DFT results

| formula | symmetry | system | measured | functional | result |
|---|---|---|---|---|---|
| Ba3CrO6 | Cmc2_1, No. 36 | - | - | r2SCAN meta-GGA | density 4.61 g/cm³; energy above the convex hull of competing phases 18 meV per atom; cohesive energy 5.30 eV/atom |
| Cs6SBr4 | R-3c | - | - | r2SCAN+rVV10 | density 3.89 g/cm³; energy above the convex hull of competing phases 66 meV per atom; cohesive energy 3.02 eV/atom |
| Y16CdSi31 | Fmm2, No. 42 | no spin | - | r2SCAN meta-GGA | density 4.31 g/cm³; cohesive energy 4.96 eV/atom; N(EF) 0.511 per eV per atom |
| melilite-type dicalcium magnesium disilicate | - | - | density = 2.95 g/cm³ (åkermanite) | r2SCAN meta-GGA | density 2.97 g/cm³; energy above the convex hull of competing phases 21 meV per atom; cohesive energy 6.15 eV/atom |
| CaRh2B2O | I4/mmm | - | - | r2SCAN meta-GGA | density 6.50 g/cm³; cohesive energy 5.94 eV/atom; N(EF) 0.058 per eV per atom |
| Mg3Ag6Ga | P2_1/m, No. 11 | - | - | r2SCAN meta-GGA | density 7.48 g/cm³; energy above the convex hull of competing phases 17 meV per atom; cohesive energy 2.65 eV/atom; N(EF) 0.26 per eV per atom |
| Bi11NiF36 | C2, No. 5 | - | - | DFT (PBEsol) | density 8.18 g/cm³; energy above the convex hull of competing phases 49 meV per atom |
| Bi2TeSe6 | C2/m, No. 12 | - | - | r2SCAN+D4 | density 6.78 g/cm³; energy above the convex hull of competing phases 128 meV per atom; N(EF) 0.56 per eV per atom |